First-principles data

* RbGdTe4 (space group P4/nbm, no. 125), (100) slab, 10.1 Å film: HSE06 hybrid DFT IP 4.97 eV